First-principles data

formula, symmetry, theory, theoretical band gap [eV]
rhombohedral Na2AcCmPo4, R-3m, DFT (r2SCAN), 1.6
trigonal Be2CrO4F2, P31m, hybrid DFT (HSE06), 3.3